Cl on O's site in amorphous InGaZnO4, at an O site originally bonded to Zn at 1.97 Å, Ga at 2.01 Å, In at 2.11 Å, In at 2.54 Å, Fermi level at the conduction band minimum, against ½Cl2 and ½O2 | r2SCAN (remark: a learned potential made the glass; not checked against measurements; one site in one model; in a larger cell the conduction band may take its electrons; includes a lasting rearrangement of the glass) | formation energy (charge -1) 3.23 eV
polar orthorhombic (Pca21) HfO2 with Gd on 6.25% of the cation sites and compensating vacancies on 1.56% of the O sites, (001) film at -2% biaxial strain, one quasi-random Hf30Gd2O63 cell, single domain, axis 1 the long one and 3 along the polarization as counted from fluorite | r2SCAN+rVV10 (remark: not checked against measurements) | piezoelectric constant e33 -0.94 C/m² | piezoelectric constant e31 -0.77 C/m² | piezoelectric constant e32 -1.53 C/m² | piezoelectric constant e15 0.00 C/m² | piezoelectric constant e24 0.74 C/m²